Computed values

mTASK predicts that As4 Ge1 Mg2 Si1 in I-4 has a calculated direct band gap of 2.562 eV.
DFT (r2SCAN) gives Au1 Br3 Cs4 in Cmmm a calculated direct band gap of 3.862 eV.